{"compound": "HfScCu", "space_group": "P4/nmm", "method": "MACE-MPA-0 (machine-learned potential)", "lowest zone-center optical phonon frequency (negative if imaginary) [cm-1]": 78.08}
{"compound": "SrGeTe₂", "space_group": "R3̄m, no. 166", "method": "PBEsol", "total (electronic + ionic) dielectric constant": 39.2}
{"compound": "AgAlS2", "space_group": "P-4m2", "system": "at 1 GPa", "method": "HSE06", "computed min. direct gap [eV]": 2.741, "observed": "AgAlS2 (chalcopyrite, I-42d) at ambient pressure: band gap = 3.13 eV"}
{"compound": "wurtzite silicon carbide", "system": "(112̄0) in-plane biaxial strain of -1.5%", "method": "r2SCAN", "a-axis length [angstrom]": 3.044, "c-axis lattice parameter [angstrom]": 4.971, "density [g/cc]": 3.306, "average nearest-neighbor distance ⟨dNN⟩ [angstrom]": 1.862, "d_min(C–first shell) [angstrom]": 1.862, "maximum first-shell bond length around carbon [angstrom]": 1.873, "observed": "unstrained SiC (2H wurtzite, P63mc): density = 3.2 g/cm³ (single crystal, X-ray density, X-ray diffraction); unstrained SiC (α, wurtzite, P63mc): a = 3.081, c = 5.039 Å"}
{"compound": "HfZr₃Cu₂", "space_group": "P4mm, no. 99", "method": "r2SCAN", "heat of formation [eV per atom]": -0.14}
{"compound": "HfV₃C₄", "space_group": "Pm3̄m, no. 221", "method": "PBEsol", "polycrystalline P-wave velocity [km s⁻¹]": 8.385, "transverse sound velocity vt of the polycrystalline aggregate [km s⁻¹]": 5.059, "Debye characteristic temperature from elastic data [K]": 781.2}
{"compound": "CsYIn₂BrCl₅", "space_group": "P1, no. 1", "method": "HISS", "polycrystalline P-wave velocity [km s⁻¹]": 1.855, "transverse sound velocity vt of the polycrystalline aggregate [km s⁻¹]": 0.920, "Debye characteristic temperature from elastic data [K]": 91.74}
{"compound": "Ba₂ScNaO₄", "space_group": "P4/mmm, no. 123", "method": "HSE06", "computed bandgap [eV]": 1.99}
{"compound": "Zr₂SSeTe₂", "space_group": "P3m1, no. 156", "system": "uniaxial [112̄0] strain of -0.8%", "method": "rVV10", "lowest zone-center optical phonon frequency (negative if imaginary) [cm-1]": 18.95}
{"compound": "MgCd₂Zn₂O₅", "space_group": "R3m, no. 160", "method": "r2SCAN+rVV10", "effective mass of electrons [m_e]": 0.16}
{"compound": "InB₃P₂As₂", "space_group": "P3m1, no. 156", "method": "PBEsol", "lowest zone-center optical phonon frequency (negative if imaginary) [cm-1]": 28.62}
{"compound": "Hf₂Ti₃Mn", "space_group": "R3̄m, no. 166", "method": "optPBE-vdW", "heat of formation [eV per atom]": -0.05}